With r²SCAN, initial state alone, we obtain for Te5 Zr1 in Cmcm, #63 (element: Te) a mean Te 3d5/2 core-electron binding energy (CEBE) neglecting final-state effects of 572.61 eV and a range of initial-state Te 3d5/2 binding energies across sites of 0.79 eV.

Calculations on Pb1 Te3 Tl4 in I4/mcm, #140 (element: Te) with r²SCAN, initial state alone yield a mean Te 3d5/2 core-electron binding energy (CEBE) neglecting final-state effects of 571.51 eV and a range of initial-state Te 3d5/2 binding energies across sites of 0.26 eV.